Calculated properties

## La4O4SeS2 (Amm2), at 300 K
DFT-r2SCAN results
100 × F_cubic/F_harmonic at classical thermal displacements: 16
four-phonon share of heat-carrying phonon scattering in per cent: 5
tunnelling contribution as a percentage of thermal conductivity: 3

## W2SrO6 (C2/m), T = 600 K
r2SCAN+U results
100 × F_cubic/F_harmonic at classical thermal displacements: 22
four-phonon share of heat-carrying phonon scattering in per cent: 11
tunnelling contribution as a percentage of thermal conductivity: 15

## Zr3N4 (Fd-3m), at 600 K
DFT-r2SCAN results
100 × F_cubic/F_harmonic at classical thermal displacements: 19
four-phonon share of heat-carrying phonon scattering in per cent: 13
tunnelling contribution as a percentage of thermal conductivity: 18

## AlScBa2Se5 (Cmc21), T = 300 K
r2SCAN+rVV10 results
100 × F_cubic/F_harmonic at classical thermal displacements: 19
four-phonon share of heat-carrying phonon scattering in per cent: 7
tunnelling contribution as a percentage of thermal conductivity: 7

## BiRbO2 (C2/c), T = 300 K
DFT-r2SCAN results
100 × F_cubic/F_harmonic at classical thermal displacements: 21
four-phonon share of heat-carrying phonon scattering in per cent: 11
tunnelling contribution as a percentage of thermal conductivity: 7

## K8SnSb4 (Fd-3m), at 300 K
r2SCAN+rVV10 results
100 × F_cubic/F_harmonic at classical thermal displacements: 26
four-phonon share of heat-carrying phonon scattering in per cent: 7
tunnelling contribution as a percentage of thermal conductivity: 17

## Bi2Mg2Sr (P-3m1), T = 600 K
r2SCAN+rVV10 results
100 × F_cubic/F_harmonic at classical thermal displacements: 29
four-phonon share of heat-carrying phonon scattering in per cent: 19
tunnelling contribution as a percentage of thermal conductivity: 3

## SrPtB2O6 (R-3), T = 300 K
DFT-r2SCAN results
100 × F_cubic/F_harmonic at classical thermal displacements: 13
four-phonon share of heat-carrying phonon scattering in per cent: 6
tunnelling contribution as a percentage of thermal conductivity: 2

## MoY2O6 (I41/acd), T = 300 K
DFT-r2SCAN results
100 × F_cubic/F_harmonic at classical thermal displacements: 13
four-phonon share of heat-carrying phonon scattering in per cent: 11
tunnelling contribution as a percentage of thermal conductivity: 27

## orthorhombic Naples yellow (Ima2), T = 600 K
DFT-r2SCAN results
100 × F_cubic/F_harmonic at classical thermal displacements: 20
four-phonon share of heat-carrying phonon scattering in per cent: 25
tunnelling contribution as a percentage of thermal conductivity: 58

## In5AgO8 (F-43m), T = 300 K
DFT-r2SCAN results
100 × F_cubic/F_harmonic at classical thermal displacements: 19
four-phonon share of heat-carrying phonon scattering in per cent: 9
tunnelling contribution as a percentage of thermal conductivity: 14

## Ni2CaTeO6 (R3), T = 600 K
r2SCAN+U results
100 × F_cubic/F_harmonic at classical thermal displacements: 20
four-phonon share of heat-carrying phonon scattering in per cent: 6
tunnelling contribution as a percentage of thermal conductivity: 12

## CdMg3S4 (P-43m), T = 600 K
DFT-r2SCAN results
100 × F_cubic/F_harmonic at classical thermal displacements: 29
four-phonon share of heat-carrying phonon scattering in per cent: 20
tunnelling contribution as a percentage of thermal conductivity: 4

## V2BaSiO8 (P-3), T = 600 K
DFT-r2SCAN results
100 × F_cubic/F_harmonic at classical thermal displacements: 18
four-phonon share of heat-carrying phonon scattering in per cent: 22
tunnelling contribution as a percentage of thermal conductivity: 35

## NbGaMnO6 (P42nm), T = 300 K
r2SCAN+U results
100 × F_cubic/F_harmonic at classical thermal displacements: 14
four-phonon share of heat-carrying phonon scattering in per cent: 6
tunnelling contribution as a percentage of thermal conductivity: 8

## CaSeO4 (I41/a), at 600 K
DFT-r2SCAN results
100 × F_cubic/F_harmonic at classical thermal displacements: 21
four-phonon share of heat-carrying phonon scattering in per cent: 11
tunnelling contribution as a percentage of thermal conductivity: 20